According to r²SCAN, a statistically disordered mixed crystal of CaZn2.5Ni2.5 in P6/mmm has a volume per atom of 14.9 A^3/atom.